When the (11-20) surface of LaAlWO6 (lanthanum aluminum tungsten oxide) (space group P312) (10.1 Å film) is calculated with HSE06 hybrid DFT, the surface energy is 1.04 J/m².